Calculated properties

DFT-r2SCAN gives Be4B6O13 in I-43m a ΔH_f of -2.68 eV/atom.
DFT-PBEsol predicts that the strontium rhodium boride SrRh2B3 in I4/mmm, no. 139 has a mass density of 6.83 g/cm^3, a decomposition energy ΔE_d (compound minus competing phases) of 291 meV atom⁻¹ and a N(E_F) of 0.55 per eV per atom.
DFT-HSE06 predicts that ordered Ge0.5Si0.5 in P63mc, no. 186 has a calculated band gap of 1.06 eV. Experimentally, Ge0.5Si0.5 (alloy, amorphous) has an optical gap of 1.45 eV (film, hydrogenated a-Si,Ge:H, about 50 at.% Ge, glow discharge, Tauc plot).
DFT-r2SCAN gives LaOSe in Cmce, no. 64 (temperature: 300) a κ_L along c at 300 K (r2SCAN-BTE) of 3.37 W m⁻¹ K⁻¹.